{"compound": "gas-phase reaction Co(acac)2 → Co(acac) + acac", "system": "acac: acetylacetonato", "method": "PBE0-D3(BJ)", "Co-L bond length in the reactant (L = leaving ligand, bound through O) [Å]": 1.932, "total Wiberg-Mayer bond index to the leaving ligand": 0.61, "sum of Bader atomic charges over the leaving ligand in the reactant [e]": -0.70, "ΔE_elec for dissociation into unrelaxed fragments [kJ/mol]": 525}